Compound, Symmetry, Method, Result
C5H5AgClN3O3, "P2_12_12, orthorhombic", r2SCAN+rVV10, average Bader charge of Ag 0.67 e; average Bader charge of C 0.34 e; average Bader charge of O -0.57 e; average Bader charge of N -0.55 e; average Bader charge of H 0.25 e; average Bader charge of Cl -0.23 e
CrWO4, P21/c, r2SCAN+U, average Bader charge of Cr 1.92 e; average Bader charge of W 2.91 e; average Bader charge of O -1.21 e
Cl6CsGaHf, "P-31c, trigonal", r2SCAN+rVV10, average Bader charge of Cs 0.90 e; average Bader charge of Ga 0.78 e; average Bader charge of Hf 2.50 e; average Bader charge of Cl -0.70 e
In3PdSi2Y3, "P-62m, hexagonal", DFT (r2SCAN), average Bader charge of Y 1.59 e; average Bader charge of Pd -1.24 e; average Bader charge of In -0.15 e; average Bader charge of Si -1.54 e
spinel CuS4Zr2, -, DFT (r2SCAN), average Bader charge of Cu 0.61 e; average Bader charge of Zr 2.06 e; average Bader charge of S -1.18 e
AuLa2Te5Y, "Cmc2_1, orthorhombic", r2SCAN+rVV10, average Bader charge of La 1.72 e; average Bader charge of Y 1.81 e; average Bader charge of Au -0.47 e; average Bader charge of Te -0.96 e
CuIr2Rh9, "P4/mmm, tetragonal", DFT (r2SCAN), average Bader charge of Rh 0.01 e; average Bader charge of Ir -0.14 e; average Bader charge of Cu 0.23 e
Al7Au2La3, "R-3m, rhombohedral", DFT (r2SCAN), average Bader charge of La 1.24 e; average Bader charge of Au -2.20 e; average Bader charge of Al 0.10 e
CaSb3, "C2/m, monoclinic", r2SCAN+rVV10, average Bader charge of Ca 1.42 e; average Bader charge of Sb -0.47 e
BaH4Pd, "Cmcm, orthorhombic", DFT (r2SCAN), average Bader charge of Ba 1.44 e; average Bader charge of Pd 0.01 e; average Bader charge of H -0.36 e
AsBiHfTi, "P-6m2, hexagonal", DFT (r2SCAN), average Bader charge of Hf 1.57 e; average Bader charge of Ti 1.34 e; average Bader charge of Bi -1.13 e; average Bader charge of As -1.78 e
Ag4BaSi2, "Cmmm, orthorhombic", DFT (r2SCAN), average Bader charge of Ba 1.25 e; average Bader charge of Ag -0.18 e; average Bader charge of Si -0.26 e